Computed values

We ran GGA-PBEsol on Ag2Sb2MnSe6 in C2/m and found that its K0 is 54 GPa. We ran r²SCAN on Mo3Al in Fm-3m and found that its K0 is 228 GPa. When V2Pd3Au3 in Fmmm is calculated with r²SCAN, the K0 is 143 GPa. We ran SevenNet-0 (machine-learned potential) on PtRh4 in I4/m and found that its K0 is 250 GPa.